DFT results

formula & space group & system & functional & remark & magnetic moment [μ_B/atom] \\
\hline
Mg2CoAg & P4/mmm & lattice fixed to that of Mg2PtAg & r2SCAN & - & 0.4 \\
Ir2Ni & P-3m1 & [11-20] axis strained uniaxially by +2% & r²SCAN+SOC & - & 0.2 \\
MnTe2 & P-3m1 & - & rVV10 & - & 1.0 \\
Ba2RuZnO6 & Fm-3m & [111] axis strained uniaxially by +1% & LDA & not the ground state & 0.2 \\
MnIrCoGe & F-43m & at 9 GPa & PBEsol & - & 1.2 \\
Pd7Co & Fm-3m & - & r²SCAN+rVV10 & - & 0.6 \\
L10 IrMn & P4/mmm & +1.8% shear strain between [110] and [001] & HSE06 & - & 0.0 \\
TiMnAu4 & C2/m & - & HSE06 & - & 0.8 \\
MgVO3 & Cmcm & [001] axis strained uniaxially by -2% & HISS & - & 0.2 \\
SrMoF6 & C2/m & - & OFR2 & - & 0.2 \\
VMnGa2 & F-43m & lattice fixed to that of VMnAl2 & LDA & - & 0.0 \\
HfRhCo4 & F-43m & on the lattice of NbRhCo4 & HSE06 & - & 1.2 \\
MnIrBr6 & R-3 & - & r²SCAN+rVV10 & - & 0.0 \\
Heusler Co2MnSb & Fm-3m & at 3 GPa & PBEsol & - & 1.5 \\
NiGaP & F-43m & lattice fixed to that of NiAlP & HSE06 & - & 0.0 \\
ZrMnCoGe & F-43m & lattice fixed to that of TiMnCoGe & LDA & - & 0.0 \\